Simulation summary

Task: estimate the MS0 result for Ag2SiS3 (Cc) (remark: doubtful).
Answer: hole effective mass (harmonic mean over directions) 1.647 m₀

Q: What does PBEsol give for triclinic AlIn₃P₂AsSb (P1, No. 1)?
A: The hole effective mass (harmonic mean over directions) is 0.111 m₀, the G_Hill is 29.91 GPa, the isotropic Young's modulus in the Voigt–Reuss–Hill (VRH) scheme is 77.07 GPa, the highest Γ-point phonon frequency of the simulation cell is 403.9 cm-1, the alloy formation enthalpy from the I-4 parent compounds In₄P₂AsSb and Al₄P₂AsSb is 1.863 meV per atom and the Poisson's ratio ν_H in the Hill approximation is 0.288.

Task: estimate the r2SCAN result for Cd3HgZnSTe4 (Cm).
Answer: hole effective mass (harmonic mean over directions) 0.173 m₀, highest Γ-point phonon frequency of the simulation cell 285.9 cm-1 and alloy formation enthalpy from the Cm parent compounds Cd₄ZnSTe₄ and Hg₄ZnSTe₄ 13.62 meV per atom

Q: What does PBEsol give for MgTiRhAl (F-43m)?
A: The hole effective mass (harmonic mean over directions) is 1.035 m₀, the G_Hill is 64.37 GPa, the isotropic Young's modulus in the Voigt–Reuss–Hill (VRH) scheme is 167.4 GPa, the C11 is 181.4 GPa and the C12 is 118.8 GPa.

Task: estimate the PBEsol+U result for tetragonal Ti₂N₂O (I4/mmm, No. 139) (remark: doubtful).
Answer: hole effective mass (harmonic mean over directions) 0.564 m₀

Task: estimate the r²SCAN+rVV10 result for tetragonal CaPb₂SnTe₄ (P4/mmm, No. 123).
Answer: hole effective mass (harmonic mean over directions) 0.135 m₀

Task: estimate the r2SCAN result for Sr2AuO2Cl (R-3m) (remark: doubtful).
Answer: hole effective mass (harmonic mean over directions) 6.245 m₀

Task: estimate the r2SCAN result for trigonal Ba₂SrHf₃O₉ (P-3m1, No. 164).
Answer: hole effective mass (harmonic mean over directions) 1.229 m₀